Calculated properties

DFT (PBEsol) run on CuPd₂Fe (100) surface (space group I4/mmm), 7.8 Å film finished: density of states within about 0.2 eV of the Fermi level = 0.820 states/eV per atom, spin polarisation near the Fermi level = -61.99 %, largest spin moment on one atom = 3.306 μB
r²SCAN+SOC run on Mo₂WTaP₄ (space group P3m1), point defect C_P (next to 3 Mo and 3 Ta), 1 in 16 finished: density of states within about 0.4 eV of the Fermi level = 0.370 states/eV per atom
r²SCAN+SOC run on Sc10Ag8SnSi (space group I4/mmm) finished: calculated band gap = 0.00 eV
r²SCAN+SOC run on Ag₃Sc₂ (space group I4/mmm), point defect Cd_Ag (next to 9 Ag and 5 Sc), 1 in 15 (remark: doubtful: it includes the strain energy of another functional's geometry) finished: substitution energy = 0.08 eV
HSE06 hybrid DFT run on MgLaPdAg (space group R3m) finished: calculated band gap = 0.00 eV
HSE12 run on BiLaO₄ (001) surface (space group C2/c), 10.3 Å film finished: calculated smallest direct gap = 2.786 eV
DFT (PBEsol) run on TiCo2Al2 (space group R3m), (11-20) surface, 4.1 Å film (remark: doubtful: the cells may differ in a second way, such as a distortion that only some of them made, so their differences needn't come from the stated change) finished: net moment = 0.26 μB per atom
DFT (PBEsol) run on In₃Zn₂ (space group P4/mbm) finished: lowest optical phonon at the zone centre (negative if imaginary) = 42.05 cm⁻¹